Simulation summary

thermal ALD of Mo on Mo(321) from Mo(N(CH3)2)4, then H2O, doses: 10 Pa for 2 s then 100 Pa for 10 s, with 5 s purges | a mean-field microkinetic model on RPBE//rev-vdW-DF2 (worse than guessing on published processes) (remark: this model missed its lab check; every site acts as a step edge in the model; the model has no sink for the precursor's carbon, so any that stays limits growth; saturation is unsure, as dense layers rebuild the surface; no growth of Mo; that may be false, as this functional puts deposition too far uphill) | net Mo GPC at 300 °C: 0.00 atoms/nm² | net Mo GPC at 400 °C: 0.00 atoms/nm²